Computed values

Task: estimate the DD-RSH-CAM result for AgBGeS4 (space group I-4).
Answer: computed min. direct gap 3.691 eV and median of the energy distribution of optical transitions 7.285 eV

Task: estimate the PBEsol result for WCo4Al3 (space group I4/mmm).
Answer: volume 11.9 Å3/atom

Task: estimate the PBEsol result for L10 MnRh (space group P4/mmm) (on the lattice of VRh).
Answer: computed band gap 0.00 eV

Task: estimate the r2SCAN result for TaNb2VN4 (space group Pmm2) (+3% biaxial strain in the (001) plane).
Answer: computed band gap 0.00 eV